First-principles data

- L21 TiCu$_2$Al: DFT-LDA electronic density of states near the Fermi level (within about 0.4 eV) 0.479 states/eV per atom
- HfZr2TiN4 (P-6m2), Cr substituting for Ti, 1 in 4: r2SCAN+rVV10 (remark: doubtful: the cells may be in different spin or electronic states, so their differences needn't come from the stated change) electronic density of states near the Fermi level (within about 0.4 eV) 0.259 states/eV per atom
- YCo2Ni2Sn6 (Fmm2): DFT (PBEsol) electronic density of states near the Fermi level (within about 0.4 eV) 0.590 states/eV per atom, mixing enthalpy with respect to I-42m YCo$_4$Sn$_6$ and I-42m YNi$_4$Sn$_6$ 1.227 meV/atom
- ordered CoAs$_{0.25}$Sb$_{0.75}$ (Pmm2): r2SCAN+rVV10 electronic density of states near the Fermi level (within about 0.4 eV) 0.644 states/eV per atom
- GaAlAs2 (Cm): hybrid DFT (HSE06) electronic density of states near the Fermi level (within about 0.4 eV) 0.303 states/eV per atom
- Hf$_3$ZrGaSi (C2): DFT (r2SCAN) electronic density of states near the Fermi level (within about 0.4 eV) 0.707 states/eV per atom, VRH shear modulus G 85.31 GPa, Hill-averaged Young's modulus 210.4 GPa, mixing enthalpy with respect to I422 Zr$_4$GaSi and I422 Hf$_4$GaSi 3.186 meV/atom, ν$_H$ 0.233, longitudinal sound speed in the polycrystalline material 4.855 km s⁻¹
- BaMg3La2 (P4/mmm): DFT (PBEsol) electronic density of states near the Fermi level (within about 0.4 eV) 1.005 states/eV per atom
- ZrRhSn (P-62c), point defect Ag$_{Rh}$ (9-fold site), 1 in 12: DFT (r2SCAN) electronic density of states near the Fermi level (within about 0.4 eV) 0.377 states/eV per atom
- Ni2Cu7 (P-62m), Pd substituting for Cu (13-fold site), 14.3% Pd: hybrid DFT (HSE06) electronic density of states near the Fermi level (within about 0.4 eV) 0.371 states/eV per atom
- ScPt2Sn (P63/mmc), Ga substituting for Sn, 1 in 8: OFR2 electronic density of states near the Fermi level (within about 0.4 eV) 0.440 states/eV per atom
- NbPt$_2$ (Fmmm): r2SCAN+SOC electronic density of states near the Fermi level (within about 0.4 eV) 0.438 states/eV per atom
- Ni$_{11}$AsSi$_4$ (Ama2), far pair: DFT (r2SCAN) electronic density of states near the Fermi level (within about 0.4 eV) 0.657 states/eV per atom, pairwise interaction energy ΔE$_{int}$ (positive = repulsive) 0.312 eV
- Ba4CaInAl5 (P-6m2), Si substituting for Al (4-fold site), 1 in 20: BEEF-vdW electronic density of states near the Fermi level (within about 0.4 eV) 0.616 states/eV per atom
- Rh2PtIn (P4/mmm), neutral Pt-on-Rh antisite, 32-atom cell: hybrid DFT (HSE06) electronic density of states near the Fermi level (within about 0.4 eV) 0.553 states/eV per atom
- Mo$_2$Si$_3$C$_5$ (Cm): DFT (r2SCAN) electronic density of states near the Fermi level (within about 0.4 eV) 0.301 states/eV per atom
- Pt$_8$In$_2$P (Cmmm), point defect Ag$_{In}$, 1 in 6: DFT (r2SCAN) electronic density of states near the Fermi level (within about 0.4 eV) 0.530 states/eV per atom
- Ti$_5$Pt$_3$ (Cmmm), point defect Zn$_{Pt}$ (next to 4 Pt and 8 Ti), 1 in 12: DFT (r2SCAN) electronic density of states near the Fermi level (within about 0.4 eV) 1.118 states/eV per atom
- InSb (P4/nmm): DFT (PBEsol) electronic density of states near the Fermi level (within about 0.4 eV) 0.340 states/eV per atom
- La$_4$IrO$_7$ (C2/m): r2SCAN+SOC electronic density of states near the Fermi level (within about 0.4 eV) 0.191 states/eV per atom
- SrPt$_2$Cd$_4$ (P4$_2$/mnm), neutral point defect Va$_{Sr}$, 28-atom cell: DFT (r2SCAN) electronic density of states near the Fermi level (within about 0.4 eV) 0.361 states/eV per atom
- Nb$_3$B$_4$ (C2/m), point defect Ti$_{Nb}$ (7-fold site), 1 in 15: r2SCAN+SOC electronic density of states near the Fermi level (within about 0.4 eV) 0.278 states/eV per atom
- Nb$_4$ZnSnC$_2$ (P-6m2), point defect Cu$_{Zn}$, 1 in 4: r2SCAN+D3(BJ)-ATM+SOC electronic density of states near the Fermi level (within about 0.4 eV) 0.482 states/eV per atom
- YSc2RhAl3Si2 (Amm2), neutral Al-on-Y antisite, 36-atom cell: hybrid DFT (HSE06) electronic density of states near the Fermi level (within about 0.4 eV) 0.245 states/eV per atom
- W$_4$Ni$_9$ (R-3m): DFT (PBEsol) electronic density of states near the Fermi level (within about 0.4 eV) 1.160 states/eV per atom